Simulation summary

According to rev-vdW-DF2, the band of the antisymmetric Sn-H stretch of SnH2 bonded to Ge (one mode per cell) at the reacting site after the step SnH4(g) → SnH3* + H* (at neighbouring atoms of two dimers in one row (bare Si and bare Ge)) on bare Si(001)-2×1 (in-plane cell area of 2.4 nm²) (remark: the product may have lower forms) has an average length of the stretching bonds of 1.734 Å.